Computed values

* aqueous [Cu(C2H8N2)(H2O)3]²⁺, square pyramidal, doublet, ligand bound by 2 amine N; ligand, in any protonation state: ethylenediamine: ωB97M-V/SMD//B3LYP-D4 with no outer waters Wiberg bond order of the Cu–N(amine) bond 0.28, smallest Cu–O(water) Wiberg bond index (WBI) 0.07, max. WBI(Cu–OH2) 0.16